compound	symmetry	case	theory	calculated band gap Eg [eV]
ordered Sc₀.₅In₀.₅N	P3m1, No. 156	-	GW (G0W0@PBE)	2.21
Sn₂Mg₅O₇	C2/m, No. 12	on the lattice of Mg5Zn2O7	HSE03	0.69
ordered Mg₀.₅Cd₀.₅CuO₂	P4mm, No. 99	-	rev-vdW-DF2	0.00
ZnMg₂O₃	C2/m, No. 12	-	r²SCAN0	5.85